Within LDA on r²SCAN+rVV10 geometries, the 6-cation-layer rutile (P42/mnm) TiO2(110) slab in vacuum (unpassivated slab, 2×1 in-plane supercell, 2 Sc in place of Ti and 1 missing O per 38 Å², dopants in the second cation plane) (remark: the same calculation in r2SCAN+rVV10 missed its lab check) is found to have a segregation energy relative to the film centre, negative if favourable of -0.268 eV per Sc.